An O atom (bonded to 2 In and 2 Zn; 3.56 Å from the defect) at interstitial H (charge -1; as H on metal; nearest metals In at 1.8 Å, In at 2.1 Å, In at 2.4 Å, Zn at 3.0 Å and Zn at 3.1 Å) in amorphous ternary oxide containing indium and zinc in a mole ratio of 2 to 1 was studied in r²SCAN (remark: not checked against measurements; a learned potential made the glass; usually not the lowest form at this charge; without the cell's charged background, about 0.2 eV higher per unit of positive charge; with the core hole its sign may differ), where its initial-state O 1s binding-energy shift (relative to its element's mean in the defect-free film) equals 0.07 eV and its initial-state O 1s binding-energy shift (relative to the same atom without the defect) equals -0.23 eV.

Within optB88-vdW//rev-vdW-DF2, CO* on Hf/N-terminated HfN(100) (remark: the same calculation in rev-vdW-DF2 missed its lab check) is found to have an adsorption energy (negative if bound) of -1.21 eV and a formation energy (against CH4(g), H2O(g) and H2(g)) of 1.42 eV.

A C atom (in C13H17HfO; bonded to H, 2 C and Hf; one of 8 alike) of reacted Hf(MeCp)2Me(OMe) (split into C13H17HfO (on O) and CH3 (on Cu)) on bare Cu2O(111) (coverage 0.81 per nm²) was studied in r²SCAN+rVV10 (remark: another termination may be more stable; the surface is metastable, as it has a lower form; includes a rearrangement of the slab; other products may be lower), where its bond length C-H equals 1.08 Å, its shortest bond length C-C equals 1.41 Å, its longest bond length C-C equals 1.42 Å, its bond length C-Hf equals 2.53 Å and its height above the adsorbate-free surface's top heavy atom equals 2.4 Å.

Within PBEsol on r²SCAN geometries, Na on the Si site (Na_Si) in cubic trinickel silicide (Pm-3m) (chemical potentials bounded by the elemental phases or spontaneous vacancy formation, competing compounds not considered) (remark: not checked against measurements) is found to have a solution energy (Ni-rich, Na from bulk Na) of 2.34 eV and a solution energy (Si-rich, Na from bulk Na) of 4.46 eV.

Within r²SCAN, an O atom (bonded to 1 Ga and 2 Zn; 2.88 Å from the defect) at an O vacancy holding one H (charge +1; as H on metal; the missing O was bonded to 3 Ga; nearest metals Ga at 1.6 Å, Ga at 2.2 Å, Ga at 2.7 Å, Zn at 3.2 Å and Ga at 3.5 Å) in amorphous ternary oxide containing gallium and zinc in a mole ratio of 2 to 1 (remark: not checked against measurements; a learned potential made the glass; without the cell's charged background, about 0.2 eV higher per unit of positive charge; with the core hole its sign may differ) is found to have an initial-state O 1s binding-energy shift (relative to its element's mean in the defect-free film) of -0.55 eV and an initial-state O 1s binding-energy shift (relative to the same atom without the defect) of -0.12 eV.

Within r²SCAN+rVV10//rev-vdW-DF2, the elementary step (CH3)2NNH2* → CH3N(CH2)NH2* + H* on CH2CHCH2-covered Ru(0001) with 2.9 preadsorbed CH2CHCH2 per nm² (cell cross-section 1.02 nm^2) (remark: the same calculation in rev-vdW-DF2 missed its lab check on clean surfaces' barriers) is found to have an activation barrier from the adsorbed reactant of 0.48 eV and an energy of the transition state less that on the clean surface, both relative to the gas of 0.69 eV.

Within RPBE//rev-vdW-DF2, CH3_ad on the Si termination of tetragonal WSi2(112) already bearing O adatoms at an areal density of 12.9 nm⁻² (cell cross-section 1.24 nm^2) (remark: the same calculation in rev-vdW-DF2 missed its lab check on clean surfaces; the surface itself rearranges; may include a further rebuilding of the surface) is found to have an adsorption energy (negative if bound) of -1.96 eV and a change in adsorption energy from the clean surface (positive if weaker) of 0.58 eV.

the aqueous-phase oxidation of the silicon–germanium bond in SiH(OH)2-GeH3 (a model cluster for SiGe) using H2O2 as the oxidant along with HCl (microsolvated by 3 additional waters, 1 M etchant with its components preassociated, oxidation via a stepwise route) was studied in r²SCAN-D4/SMD//B3LYP-D4 (remark: this method missed its lab check; the change with temperature is unreliable; ωB97M-V's barriers for Ge and SiGe are far above those from measured etch rates), where its log10 of the Eyring rate per bond in s⁻¹ (80 °C, 1 mol/L of preassociated etchant) equals 4.6.

Within rev-vdW-DF2, Si2H6* → 2 SiH3* on F-precovered Mo(110) (7.1 F/nm²) (cell cross-section 1.12 nm^2) (remark: not checked against measurements; the layer rearranges into a higher form than its reference, and a lower one may exist; an adsorbate has partly split; an adsorbed state may be short-lived; it may split as it lands) is found to have a reaction energy (each species adsorbed separately) of 0.26 eV.

Se on the O site (Se_O) in beta-gallium sesquioxide (charge +1, spin 1/2, on the O site with 3 Ga at a mean 1.91 Å, about C1 symmetry, nucleus: Se with 3 Ga at 2.32 to 2.51 Å and 1 O at 2.56 Å, part of the defect and with the most spin) was studied in HSE06 (remark: this charge is never the stable one; the isotropic part lacks core polarization; in a test radical the isotropic part was over 25% off the all-electron value), where its principal ⁷⁷Se hyperfine value (smallest in size) equals -21.4 MHz, its principal ⁷⁷Se hyperfine value (middle in size) equals -30.5 MHz and its principal ⁷⁷Se hyperfine value (largest in size) equals 922 MHz.

An O atom (of a hydroxyl; neighbours Zn at 1.92 Å (which has 4 O), Zn at 2.13 Å (4 O); H at 0.967 Å; 0.97 Å from the defect) at interstitial H (charge -1; as a hydroxyl; nearest metals Zn at 2.5 Å, Zn at 2.6 Å, Zn at 2.7 Å, Zn at 2.7 Å and In at 2.9 Å) in amorphous ternary oxide containing indium and zinc in a mole ratio of 1 to 3 was studied in r²SCAN ΔSCF (remark: a learned potential made the glass; it may ionize in a larger cell; metals trap two of the electrons, and in HSE06 such forms are almost never as stable as charge +1; includes a lasting rearrangement of the glass; without the cell's charged background, about 0.2 eV higher per unit of positive charge), where its core-level O 1s binding-energy shift (relative to its element's mean in the defect-free film) equals 0.57 eV.

interstitial C near the SiO2 interfaces with the +c and −c polar faces of 4H-SiC (interface model 3) (4.9 Å into the amorphous SiO2 from interface 1, the Si face, (0001), of 4H-SiC against SiO2, bonded to 1 O + 1 Si at charge +2, bonded to 1 O + 2 Si at charge -1, Fermi level at the VBM of 4H-SiC, against graphite) was studied in HSE06 (remark: one site in one model; includes a wider rearrangement of the stack; not checked against measurements), where its formation energy (charge 0) equals 4.80 eV and its formation energy (charge -1) equals 7.45 eV.